Calculated properties

| Compound | System | Method | Remark | Result |
|---|---|---|---|---|
| indium zinc oxide (amorphous, 1 In per 2 Zn) | Zn atom (neighbours O at 1.94, 1.94 and 1.99 Å; nearest metal Zn at 2.63 Å; 1.73 Å from the defect) at an O vacancy (charge +1; the missing O was bonded to 3 Zn; nearest metals Zn at 1.7 Å, Zn at 1.8 Å, Zn at 2.1 Å, Zn at 2.9 Å and Zn at 3.2 Å) | r2SCAN | a learned potential made the glass; it may ionize in a larger cell; this form is never the stable one in HSE06 | spin-up minus spin-down s-electron count in the atomic PAW sphere 0.051 electrons; atomic p spin population (PAW sphere) 0.053 electrons; d-orbital spin population in the atom's PAW sphere 0.007 electrons |
| a-In–Ga–Zn–O with cation ratio In:Ga:Zn = 1:3:6 | Ga atom (neighbours O at 1.86, 1.88, 1.92, 1.95 and 2.07 Å; nearest metal Zn at 2.79 Å; 4.07 Å from the defect) at an O vacancy (charge +1; the missing O was bonded to 2 Ga and 1 Zn; nearest metals Ga at 1.6 Å, Ga at 1.8 Å, Zn at 2.5 Å, Ga at 3.4 Å and Zn at 3.5 Å) | r2SCAN | a learned potential made the glass; this form is never the stable one in HSE06 | spin-up minus spin-down s-electron count in the atomic PAW sphere -0.001 electrons; atomic p spin population (PAW sphere) -0.002 electrons; d-orbital spin population in the atom's PAW sphere 0.000 electrons |
| a-In–Ga–Zn–O with cation ratio In:Ga:Zn = 2:1:3 | O atom (neighbours Ga at 1.86 Å (which has 3 O), In at 2.14 Å (5 O), In at 2.16 Å (6 O); 2.9 Å from the defect) at an O vacancy (charge +1; the missing O was bonded to 1 In, 1 Ga and 2 Zn; nearest metals Ga at 1.8 Å, Zn at 2.2 Å, Zn at 2.3 Å, In at 2.5 Å and Zn at 3.5 Å) | HSE06 on r2SCAN geometries | a learned potential made the glass; this form is never the stable one in HSE06 | spin-up minus spin-down s-electron count in the atomic PAW sphere 0.005 electrons; atomic p spin population (PAW sphere) 0.038 electrons |
| amorphous InGaZnO4 (a-InGaZnO4) | Zn atom (neighbours O at 1.92, 1.98, 1.99 and 2.03 Å; H at 1.71 Å; nearest metal Zn at 2.92 Å; 1.71 Å from the defect) at interstitial H (charge 0; as H on metal; nearest metals Zn at 1.7 Å, In at 2.2 Å, Ga at 2.7 Å, Ga at 3.1 Å and Ga at 3.2 Å) | r2SCAN | a learned potential made the glass; the structure isn't a minimum in HSE06; this form is never the stable one in HSE06 | spin-up minus spin-down s-electron count in the atomic PAW sphere -0.015 electrons; atomic p spin population (PAW sphere) -0.002 electrons; d-orbital spin population in the atom's PAW sphere 0.103 electrons |